First-principles data

face-centered cubic Sn / PW91 (remark: doubtful: it includes the strain energy of another functional's geometry) / energy relative to the β-Sn phase: 31.48 meV atom⁻¹